Calculated properties

Within r2SCAN+rVV10, the reaction HfCp(NMe2)3 → Hf(C5H5)(NMe2)2* + NMe2* (HfCp(NMe2)3 = (cyclopentadienyl)tris(dimethylamido)hafnium) on bare ruthenium(0001) (in-plane cell area 1.01 nm²) (remark: crowded by its periodic images) is found to have a dTS(Hf–N) of the bond cleaved in the reaction of 2.77 Å and a lower bound for the imaginary normal-mode frequency of the first-order saddle point of 218 cm^-1.